First-principles data

gaseous Cr(C6H6)(CO)2, name: (benzene)dicarbonylchromium
functional: ωB97M-V//ωB97X-D3(BJ)
remark: a ground state's spin is unsure
Cr 3d weight in the hole orbital created by vertical ionization: 56 %
C 2p weight in the hole orbital created by vertical ionization: 38 %
O 2p weight in the hole orbital created by vertical ionization: 5 %
r.m.s. radius of the orbital that loses an electron on vertical ionisation: 1.8 Å

Si-rich a-SiN:H (13% H) containing one added Ag atom, charge state +1, averaged over cells
functional: RPA on r²SCAN's orbitals
remark: not checked against measurements; the glass is a bond-switching model; a lower path may be missing; from 1 of 2 cells
change from r2SCAN in the barrier to migrate 10 Å from the lowest site: -0.02 eV

alpha-quartz O2Si, Al–Sn complex (Al_Si–Sn_Si), spin magnetic moments of 1 and 0 μB in charge states 0 and -1, respectively
functional: r²SCAN
remark: the pair isn't bound at some charges; from an extrapolated curve; such barriers missed their lab check, and real ones can be far lower
Eb,p (classical, CC diagram, q = -1 before capture): 0.03 eV
Marcus-theory energy barrier to hole capture, initial charge -1: 0.01 eV

bare wurtzite ZnO(10-10), F atom (bonded to Zn of the surface) of reacted NF3 (split into FN (on O) and 2 × F (on Zn)), coverage 0.75 per nm²
functional: r²SCAN ΔSCF on r²SCAN+rVV10 geometries
remark: not checked against measurements; other products may be lower; less sure, as electrons probably drifted into a level that the hole pulls down
F 1s binding energy shift relative to F bonded to N in gas-phase NF3: -6.72 eV
final-state component ΔE_final of the F 1s shift from F bonded to N in NF3 gas: -2.37 eV

ordered Hf0.5Zr0.5O2 (Pc), C–H complex (C_O–H_i), on the O sublattice with 1 Hf and 2 Zr neighbours, average bond length 2.11 Å, total magnetization 0 μB for q = +1 and 1 μB for q = 0
functional: DD-r²SCAN
remark: a lower electronic state was found; one charge is never the lowest (negative U); one vibration describes it poorly; the host also self-traps holes; such values missed their lab check
free-to-bound emission linewidth at 0 K (hole capture in charge state 0): 0.48 eV

Al substituting for Ru at the Σ3 (112)[1-10] symmetric tilt grain boundary in CsCl-type RuAl, one antisite atom per 0.87 nm²
functional: RPBE
remark: not checked against measurements
E_seg at the most stable segregation site, relative to a substitutional site in bulk RuAl (negative if bound): -0.51 eV

Ir_Co in CoAl(110) (Al/Co-terminated, site depth 0.2 Å)
functional: rev-vdW-DF2
remark: this method missed its lab check on pure metals
Ir_Co defect formation energy (μ_Ir from solid Ir, μ_Co from ferromagnetic bulk Co): -0.92 eV
segregation energy relative to the equivalent site 4.1 Å below the surface (negative if this site is favored): -0.35 eV

aqueous [Mn(C2HO4)(H2O)4]⁺, octahedral, sextet, ligand bound by 2 carboxyl O, protonated at carboxyl O; ligand, in any protonation state: oxalate
functional: B3LYP-D4/C-PCM with no outer waters
O-H bond distance (most positive H): 0.983 Å
ZPE correction: 350.0 kJ/mol
co-ordination number of the manganese centre: 6